Calculated properties

Formula; Symmetry; Case; Functional; Remark; Result
single Co adatom on free-standing pristine monolayer 1H-WSe₂ under 2% biaxial tensile strain; -; -; rev-vdW-DF2 on r2SCAN+rVV10 geometries; "not checked against measurements; a trap on the path costs more to leave"; ΔE‡ for passage through the sheet, relative to the landing site 0.55 eV
gas-phase oxidative addition Ir(EtCp) + CH3OH → IrH(CH3O)(EtCp); -; -; ωB97M-V//ωB97X-D3(BJ); "this method missed its lab check on activation energies; strong spin-orbit coupling is left out"; ΔH‡(298 K) relative to separated reactants on the triplet surface -32.3 kJ/mol
monoclinic ZrO2; P21/c; Os on Zr's site, net spin 1 μB at charge -1 and 0 μB at charge -2; HISS; this method missed its lab check; "(-1/-2) charge transition level above the VBM 5.23 eV; (-1/-2) charge transition level below the CBM 0.91 eV"
the gas-phase reaction ZrCp2Me2 + NH3 → ZrCpMe2(NH2) + CpH; -; -; ωB97M(2)//PBE0-D3(BJ); not checked against measurements; ΔH(298 K) of reaction 119.9 kJ/mol
reaction [Pt(OH)(H₂O)₃]⁺(aq) ⇌ [Pt(OH)₂(H₂O)₂](aq) + H⁺(aq); -; -; PBE0-D3(BJ)/SMD//B3LYP-D4 with no outer waters and a literature proton hydration energy; "the same calculation in ωB97M-V/SMD missed its lab check; the method's mean absolute error on like measurements is 4.1 log units"; pKa value at 25 °C 3.3
reaction RuF₂(NH₂)(g) + e⁻ → RuF₂⁻(g) + NH₂(g); -; -; PBE0-D3(BJ)//ωB97X-D3(BJ); "not checked against measurements; a ground state's spin is unsure"; thermochemical threshold at 0 K 0.25 eV
C (carbon); P6₃/mmc, No. 194; layered graphitic form, fully relaxed tensile deformation in the [0001] direction; r2SCAN+rVV10; -; "length of the most stretched C–C bond at 0% tensile strain 1.417 Å; length of the most stretched C–C bond at 1% tensile strain 1.417 Å; length of the most stretched C–C bond at 2.5% tensile strain 1.418 Å; length of the most stretched C–C bond at 5% tensile strain 1.418 Å; length of the most stretched C–C bond at 7.5% tensile strain 1.418 Å; length of the most stretched C–C bond at 10% tensile strain 1.418 Å"
cleavage of the SiF-Si backbond by OH⁻ in water at a corner of the H-capped Si10 cage model of Si(111); -; 3 additional explicit water molecules, 1 M etchant, associative mechanism; ωB97M-V/SMD//B3LYP-D4; "this method missed its lab check; no saddle was found, so a constrained structure stands in for it"; electronic energy of transition state 2, where the silicon–silicon bond breaks, relative to infinitely separated reactants -69.2 kJ/mol
amorphous InGaZnO_x (In/Ga/Zn molar ratio 4/2/3); -; "In atom (bonded to 5 O; 2.50 Å from the defect) at an O vacancy holding two H (charge +2; as one H on metal and a hydroxyl; the missing O was bonded to 2 In and 2 Ga; nearest metals Ga at 1.8 Å, Ga at 2.2 Å, In at 2.4 Å, In at 2.5 Å and Zn at 3.5 Å)"; r2SCAN; "such values missed their lab check, which had only other elements; a learned potential made the glass"; "¹¹⁵In quadrupolar coupling constant C_Q -113 MHz; asymmetry η_Q of the quadrupole coupling tensor 0.66"
methylated a-SiO₂ slab modeling SiOCH, bearing 2.8 Si-CH₃ groups and 1.4 OH groups per nm²; -; butylsilane adsorbed, supercell area of 1.45 nm²; rev-vdW-DF2//r2SCAN+rVV10; "not checked against measurements; one patch of a glass that a learned potential made; the slab may have a lower form"; non-dissociative adsorption energy (negative if bound) -0.56 eV
unsupported 8-cation-layer HfO₂ (100) slab cleaved from the tetragonal P42/nmc phase; -; H₂O adsorbed on both surfaces at 4 per 37 Å² each, indexed to lattice parameters 3.6, 3.6 and 5.2 Å; LDA on r2SCAN+rVV10 geometries; "the same calculation in r2SCAN+rVV10 missed its lab check; it may have no barrier to the lower form; rough, as the bare film leaves this phase; only metastable"; ΔE_ads per H₂O vs. the bare slab (exothermic if negative) -1.399 eV
bare Cu(100); -; ordered monolayer of the phosphonic acid C18H39O3P (R-PO(OH)2 → RPO3H* + ½ H2, R = octadecyl), 5.26 molecules per nm², 2 per cell; rev-vdW-DF2; "this kind of calculation missed its lab check; such changes were mostly too negative; a proton has passed between the heads, so the equation gives their average form"; work function shift relative to the uncoated surface -0.88 eV
gas-phase dissociation Zn(OH)(acac) → Zn(acac) + OH; -; acac: acetylacetonato; ωB97M-V//ωB97X-D3(BJ); not checked against measurements; bond dissociation energy at 0 K 4.21 eV
α-aluminum(III) oxide; -; gallium substituting for aluminum (Ga_Al), charge -1, spin 1/2, about C3 symmetry, nucleus: Al with 6 O at 1.85 to 1.99 Å, 4.92 Å from the atom with the most spin, mean of 3 alike; PBEsol on HSE06 geometries; this charge is never the stable one; "quadrupole coupling constant C_Q(²⁷Al) 2.14 MHz; spin density integrated over the atom's Voronoi cell 0.001 electrons"
Rh (elemental rhodium); Fm3̄m, No. 225; cadmium replacing rhodium at the intrinsic stacking fault on the (111) plane; RPBE on r2SCAN geometries; not checked against measurements; ΔE_seg (site adjacent to the fault plane, nearest position, negative = segregation favored) -0.121 eV
gas-phase reaction La(iPr-fmd)3 + HF → LaF(iPr-fmd)2 + HiPr-fmd; -; iPr-fmd: N,N'-diisopropylformamidinato; PBE0-D3(BJ); not checked against measurements; "ΔH(298 K) of reaction -37.9 kJ/mol; ΔrS(298 K, 1 bar) 71 J/(mol K)"
isolated He⁰–Mn⁰ atom pair; -; lowest-energy electronic solution found, head-on encounter, energy as E_CM; scalar-relativistic MP2; not checked against measurements; "minimum internuclear distance at a collision energy of 1000 eV 0.2176 Å; minimum internuclear distance at a collision energy of 3000 eV 0.1156 Å"
InP (F-43m) with Cd on 1.56% of the In sites (3.1×10²⁰ cm⁻³); -; periodic array of neutral dopants, at the undoped r2SCAN+rVV10 lattice, no spin-orbit coupling; LAK on r2SCAN geometries; not checked against measurements; "depth of E_F below the valence-band edge for rigid undoped-host bands with the same hole count 0.106 eV; g(E_F) of the undoped host in the rigid-band model at equal hole concentration 4.4e+21 per eV per cm³"
the aqueous cleavage of the Si-Ge bond of SiH2(GeH3)-GeH3 (a cluster model of SiGe) by OH⁻ with N(CH3)4⁺; -; 3 further explicit waters, etchant at 1 mol/L, its parts already together, associative path; B3LYP-D4/C-PCM; "this method missed its lab check; a structure keeps a stray imaginary mode; the vibrations don't confirm a saddle; ωB97M-V's barriers for Ge and SiGe are far above those from measured etch rates"; rise in G at 25 °C evaluated between the same two points as the ωB97M-V barrier 61.1 kJ/mol
4H-carborundum; -; carbon antisite on the silicon site next to scandium substituting for silicon (C_Si–Sc_Si), 4H polytype, charge 0, Cs symmetry, local vibrational mode: the 2nd highest of 4; r2SCAN; may lie within the host's longitudinal optical band; "kinetic energy distribution (KED) fraction for the C atom in the defect 0.47; fraction of the mode's kinetic energy on one C atom 1.55 Å from the defect C atom 0.12; fraction of the mode's kinetic energy on one C atom 1.56 Å from the defect C atom 0.11; fraction of the mode's kinetic energy on one C atom 1.42 Å from the defect C atom 0.11; angle between the c axis and the displacement of the defect C atom 90 deg"
amorphous InGaZnO_x (In/Ga/Zn molar ratio 1/1/2); -; Zn atom (bonded to 4 O at 1.86 to 2.06 Å), quenched, defect-free, sample ID 6; HSE06 on r2SCAN geometries; "such values missed their lab check; a learned potential made the glass"; C_Q (e²qQ/h) of ⁶⁷Zn -28.0 MHz
bare a-InGaZnO₄ surface; -; reacted ZnMe2 (split into CH3Zn (on O) and CH3 (on In)), adsorbed at an areal density of 0.86/nm²; r2SCAN on r2SCAN+rVV10 geometries; "one small patch, and a learned potential made the glass; other products may be lower"; ΔE_vac relative to the adsorbate-free surface -0.43 eV
the Mo vacancy on bcc Mo(110); -; ideal cut; PBEsol + transition-state theory with r2SCAN vibrations; the same calculation in r2SCAN missed its lab check on pure metals' adatoms; "base-10 logarithm of the defect diffusion coefficient (cm²/s) parallel to [001] at 300 °C -12.7; lg(δD) for surface mass transport along [001], δD in cm³/s, T = 100 °C -47.0; lg(δD) for surface mass transport along [001], δD in cm³/s, T = 300 °C -33.6; lg(δD) for surface mass transport along [001], δD in cm³/s, T = 400 °C -29.9"
Ti₂CN; I4₁/amd, No. 141; aluminum diffusion via vacancies, atomically ordered alloy, impurity substituting for titanium and paired with a vacant titanium site; r2SCAN; -; "Q_B(Al, TS) from Bader charge analysis 2.48 e; μ(Al) at the transition state 0.0 μB; transition-state relaxation volume 3.5 Å³; closest Al-N contact in the saddle-point configuration 2.00 Å; closest Al-C contact in the saddle-point configuration 2.03 Å; closest Al-Ti contact in the saddle-point configuration 2.49 Å"